HSE06 on r2SCAN geometries predicts that an O atom (bonded to 2 In and 1 Ga; 3.99 Å from the defect) at an O vacancy holding two H (charge 0; as two H on metals; the missing O was bonded to 1 Ga and 2 Zn; nearest metals Zn at 1.7 Å, Ga at 2.2 Å, Zn at 2.6 Å, Zn at 3.3 Å and Ga at 3.7 Å) in amorphous InGaZnO4 of low density (5.53 g/cm³) (remark: such values missed their lab check; a learned potential made the glass; includes a lasting rearrangement of the glass) has a ¹⁷O quadrupolar coupling constant C_Q of 6.24 MHz.
LAK on r2SCAN geometries predicts that an O atom (bonded to 2 In and 1 Ga; 3.21 Å from the defect) at an O vacancy holding one H (charge +1; as H on metal; the missing O was bonded to 3 In and 1 Zn; nearest metals Zn at 2.0 Å, In at 2.2 Å, In at 2.5 Å, In at 2.5 Å and In at 3.6 Å) in amorphous In-Ga-Zn oxide (In:Ga:Zn = 3:1:2) (remark: such values missed their lab check; a learned potential made the glass) has a ¹⁷O quadrupolar coupling constant C_Q of 4.90 MHz.
DFT-r2SCAN gives an O atom (bonded to 1 Ga and 3 Zn at 1.85 to 2.05 Å) in amorphous Ga-Zn oxide (Ga:Zn = 1:5) (defect-free, quenched sample 2) (remark: such values missed their lab check; a learned potential made the glass) a ¹⁷O quadrupolar coupling constant C_Q of -2.34 MHz and an asymmetry parameter η of the electric field gradient tensor of 0.54.
DFT-r2SCAN predicts that an O atom (bonded to 3 In and 1 Ga; 2.64 Å from the defect) at an O vacancy (charge 0; the missing O was bonded to 3 In and 1 Zn; nearest metals Zn at 1.8 Å, In at 2.1 Å, In at 2.6 Å, In at 2.7 Å and Ga at 3.1 Å) in amorphous In-Ga-Zn oxide (In:Ga:Zn = 4:2:3) (remark: such values missed their lab check; a learned potential made the glass) has a ¹⁷O quadrupolar coupling constant C_Q of 1.58 MHz and an asymmetry parameter η of the electric field gradient tensor of 0.62.
LAK on r2SCAN geometries gives an O atom (bonded to 3 In and 2 Zn; 3.05 Å from the defect) at an O vacancy (charge 0; the missing O was bonded to 3 In; nearest metals In at 1.6 Å, In at 2.0 Å, In at 2.3 Å, In at 3.6 Å and In at 3.6 Å) in a-In-Zn-O (cation ratio In:Zn = 2:1) (remark: such values missed their lab check; a learned potential made the glass; it may ionize in a larger cell) a ¹⁷O quadrupolar coupling constant C_Q of -2.96 MHz.
DFT-r2SCAN predicts that an O atom (neighbours Ga at 1.86 Å (which has 5 O), Zn at 1.93 Å (4 O), Zn at 1.95 Å (5 O); 3.22 Å from the defect) at an O vacancy (charge +2; the missing O was bonded to 1 Ga and 3 Zn; nearest metals Ga at 2.5 Å, Zn at 2.6 Å, Zn at 2.7 Å, Zn at 2.8 Å and Ga at 3.6 Å) in a-Ga-Zn-O (cation ratio Ga:Zn = 1:1) (remark: such values missed their lab check; a learned potential made the glass; includes a lasting rearrangement of the glass) has a ¹⁷O quadrupolar coupling constant C_Q of -2.81 MHz and an asymmetry parameter η of the electric field gradient tensor of 0.41.
HSE06 on r2SCAN geometries gives an O atom (bonded to 1 In and 2 Ga; 3.21 Å from the defect) at an O vacancy holding one H (charge +1; as H on metal; the missing O was bonded to 3 In and 1 Ga; nearest metals Ga at 1.7 Å, In at 2.3 Å, In at 2.6 Å, In at 2.7 Å and In at 3.3 Å) in amorphous In-Ga-Zn oxide (In:Ga:Zn = 3:1:1) (remark: such values missed their lab check; a learned potential made the glass) a ¹⁷O quadrupolar coupling constant C_Q of 5.10 MHz.
HSE06 on r2SCAN geometries predicts that an O atom (bonded to 2 Ga and 1 Zn; 1.61 Å from the defect) at interstitial H (charge -1; as a hydroxyl; nearest metals Ga at 2.4 Å, Ga at 2.4 Å, Ga at 2.5 Å, Ga at 2.5 Å and Ga at 2.6 Å) in a-Ga-Zn-O (cation ratio Ga:Zn = 2:1) (remark: such values missed their lab check; a learned potential made the glass; metals trap two of the electrons, and in HSE06 such forms are almost never as stable as charge +1) has a ¹⁷O quadrupolar coupling constant C_Q of 4.29 MHz.
DFT-r2SCAN gives an O atom (bonded to 1 In and 2 Ga at 1.87 to 2.14 Å) in a-In–Ga–Zn–O with cation ratio In:Ga:Zn = 2:2:1 (defect-free, quenched sample 7) (remark: such values missed their lab check; a learned potential made the glass) a ¹⁷O quadrupolar coupling constant C_Q of 5.12 MHz and an asymmetry parameter η of the electric field gradient tensor of 0.21.
DFT-r2SCAN gives an O atom (bonded to 2 In, 1 Ga and 1 Zn at 1.88 to 2.35 Å) in a-In–Ga–Zn–O with cation ratio In:Ga:Zn = 2:1:2 (defect-free, quenched sample 2) (remark: such values missed their lab check; a learned potential made the glass) a ¹⁷O quadrupolar coupling constant C_Q of -3.97 MHz and an asymmetry parameter η of the electric field gradient tensor of 0.58.
DFT-r2SCAN gives an O atom (bonded to 2 In and 1 Ga; 3.40 Å from the defect) at an O vacancy (charge +2; the missing O was bonded to 3 In; nearest metals In at 2.3 Å, In at 2.5 Å, In at 3.0 Å, In at 3.2 Å and In at 3.5 Å) in a-In–Ga–Zn–O with cation ratio In:Ga:Zn = 10:1:1 (remark: such values missed their lab check; a learned potential made the glass) a ¹⁷O quadrupolar coupling constant C_Q of 6.90 MHz and an asymmetry parameter η of the electric field gradient tensor of 0.56.
HSE06 on r2SCAN geometries predicts that an O atom (bonded to 3 In and 1 Zn; 3.59 Å from the defect) at an O vacancy (charge +2; the missing O was bonded to 3 In and 1 Zn; nearest metals In at 2.3 Å, In at 2.3 Å, Zn at 2.6 Å, In at 2.6 Å and In at 3.7 Å) in amorphous In-Ga-Zn oxide (In:Ga:Zn = 5:1:3) (remark: such values missed their lab check; a learned potential made the glass) has a ¹⁷O quadrupolar coupling constant C_Q of -2.77 MHz.
HSE06 on r2SCAN geometries gives an O atom (bonded to 2 Ga and 1 Zn at 1.85 to 1.93 Å) in a-Ga-Zn-O (cation ratio Ga:Zn = 5:1) (defect-free, quenched sample 1) (remark: such values missed their lab check; a learned potential made the glass) a ¹⁷O quadrupolar coupling constant C_Q of 5.96 MHz.
LAK on r2SCAN geometries predicts that an O atom (neighbours Zn at 1.86 Å (which has 4 O), Zn at 1.91 Å (4 O), Zn at 1.98 Å (4 O); 3.08 Å from the defect) at an O vacancy holding one H (charge +1; as H on metal; the missing O was bonded to 1 In and 3 Zn; nearest metals Zn at 1.9 Å, In at 2.1 Å, Zn at 2.3 Å, Zn at 2.8 Å and Zn at 3.2 Å) in a-In-Zn-O (cation ratio In:Zn = 1:3) (remark: such values missed their lab check; a learned potential made the glass) has a ¹⁷O quadrupolar coupling constant C_Q of -3.96 MHz and an asymmetry parameter η of the electric field gradient tensor of 0.72.
HSE06 on r2SCAN geometries predicts that an O atom (bonded to 4 In; 3.09 Å from the defect) at interstitial H (charge -1; as H on metal; nearest metals Ga at 1.7 Å, In at 1.7 Å, Ga at 2.6 Å, In at 2.9 Å and In at 3.4 Å) in amorphous In-Ga oxide (In:Ga = 3:1) (remark: such values missed their lab check; a learned potential made the glass; usually not the lowest form at this charge; includes a lasting rearrangement of the glass) has a ¹⁷O quadrupolar coupling constant C_Q of -2.87 MHz.
DFT-r2SCAN predicts that an O atom (bonded to 3 In and 1 Zn at 1.97 to 2.30 Å) in a-In-Zn-O (cation ratio In:Zn = 1:1) (defect-free, quenched sample 4) (remark: such values missed their lab check; a learned potential made the glass; the sign means little, as η is near 1) has a ¹⁷O quadrupolar coupling constant C_Q of -1.81 MHz and an asymmetry parameter η of the electric field gradient tensor of 1.
HSE06 on r2SCAN geometries gives an O atom (bonded to 1 Ga and 2 Zn at 1.83 to 1.99 Å) in a-In–Ga–Zn–O with cation ratio In:Ga:Zn = 1:1:2 (defect-free, quenched sample 5) (remark: such values missed their lab check; a learned potential made the glass) a ¹⁷O quadrupolar coupling constant C_Q of 5.47 MHz.
DFT-r2SCAN predicts that an O atom (bonded to 1 In, 1 Ga and 1 Zn; 3.92 Å from the defect) at an O vacancy (charge +2; the missing O was bonded to 2 Ga and 1 Zn; nearest metals Zn at 2.2 Å, Ga at 2.3 Å, Ga at 2.3 Å, Ga at 3.0 Å and Ga at 3.2 Å) in a-In–Ga–Zn–O with cation ratio In:Ga:Zn = 1:2:1 (remark: such values missed their lab check; a learned potential made the glass) has a ¹⁷O quadrupolar coupling constant C_Q of 4.50 MHz and an asymmetry parameter η of the electric field gradient tensor of 0.36.
HSE06 on r2SCAN geometries predicts that an O atom (bonded to 3 In at 2.06 to 2.18 Å) in a-In–Ga–Zn–O with cation ratio In:Ga:Zn = 4:1:1 (defect-free, quenched sample 1) (remark: such values missed their lab check; a learned potential made the glass) has a ¹⁷O quadrupolar coupling constant C_Q of 6.08 MHz.
DFT-r2SCAN gives an O atom (bonded to 1 In and 2 Ga at 1.90 to 2.20 Å) in a-In–Ga–Zn–O with cation ratio In:Ga:Zn = 1:4:1 (defect-free, quenched sample 1) (remark: such values missed their lab check; a learned potential made the glass) a ¹⁷O quadrupolar coupling constant C_Q of 5.66 MHz and an asymmetry parameter η of the electric field gradient tensor of 0.37.
HSE06 on r2SCAN geometries gives an O atom (bonded to 1 In, 2 Ga and 1 Zn; 2.52 Å from the defect) at an O vacancy holding one H (charge +1; as H on metal; the missing O was bonded to 2 Ga and 1 Zn; nearest metals Ga at 1.8 Å, Zn at 1.9 Å, Ga at 2.6 Å, Ga at 2.7 Å and Ga at 3.7 Å) in a-In–Ga–Zn–O with cation ratio In:Ga:Zn = 2:1:1 (remark: such values missed their lab check; a learned potential made the glass) a ¹⁷O quadrupolar coupling constant C_Q of 4.19 MHz.
HSE06 on r2SCAN geometries predicts that an O atom (bonded to 1 Ga and 3 Zn at 1.85 to 2.13 Å) in a-In–Ga–Zn–O with cation ratio In:Ga:Zn = 1:3:6 (defect-free, quenched sample 4) (remark: such values missed their lab check; a learned potential made the glass) has a ¹⁷O quadrupolar coupling constant C_Q of 1.98 MHz.
LAK on r2SCAN geometries predicts that an O atom (bonded to 2 In and 2 Zn; 3.79 Å from the defect) at an O vacancy (charge 0; the missing O was bonded to 3 In and 1 Zn; nearest metals In at 1.8 Å, Zn at 2.4 Å, In at 2.6 Å, In at 2.7 Å and In at 3.0 Å) in a-In-Zn-O (cation ratio In:Zn = 5:1) (remark: such values missed their lab check; a learned potential made the glass; it may ionize in a larger cell) has a ¹⁷O quadrupolar coupling constant C_Q of -2.86 MHz.
HSE06 on r2SCAN geometries predicts that an O atom (bonded to 3 Zn; to 4 Zn without the defect; 2.41 Å from the defect) at an O vacancy holding one H (charge +1; as H on metal; the missing O was bonded to 2 Ga and 1 Zn; nearest metals Ga at 1.7 Å, Zn at 2.9 Å, Ga at 3.0 Å, Zn at 3.4 Å and Zn at 3.4 Å) in amorphous Ga-Zn oxide (Ga:Zn = 1:2) (remark: such values missed their lab check; a learned potential made the glass) has a ¹⁷O quadrupolar coupling constant C_Q of 3.36 MHz.